Calculated properties

When an In atom (bonded to 5 O; 3.84 Å from the defect) at interstitial H (charge +1; as a hydroxyl; nearest metals Zn at 2.7 Å, Zn at 2.7 Å, Zn at 2.7 Å, Zn at 3.5 Å and In at 3.8 Å) in a-InGaZnO4 at a low density of 5.24 g/cm³ is calculated with HSE06 on r2SCAN geometries (remark: such values missed their lab check, which had only other elements; a learned potential made the glass), the ¹¹⁵In quadrupole coupling C_Q (eQV_zz/h) is 233 MHz.